Simulation summary

MgFe2F6 [No. 58] was studied in DFT-HSE06, where its computed band gap equals 3.84 eV.
LiPrGe [No. 189] was studied in DFT-HSE06 (remark: 4f levels left out), where its computed band gap equals 0.00 eV.
Within DFT-HSE06, KLiLa2Br8 [No. 10] is found to have a computed band gap of 4.65 eV.
Within DFT-HSE06, Sc6Ge2Te3Se [No. 12] is found to have a computed band gap of 0.00 eV.
CdO [No. 140] was studied in DFT-HSE06, where its computed band gap equals 1.00 eV. In experiments on CdO (Fm-3m), the optical gap is 2.5 eV.
Within DFT-HSE06, PbV2Cl6 [No. 162] is found to have a computed band gap of 3.38 eV.
Within DFT-r2SCAN, TaVMn2 [P4/mmm] is found to have a computed band gap of 0.00 eV.
Within DFT-r2SCAN, RhPt3Zn [Cmcm] is found to have a computed band gap of 0.00 eV.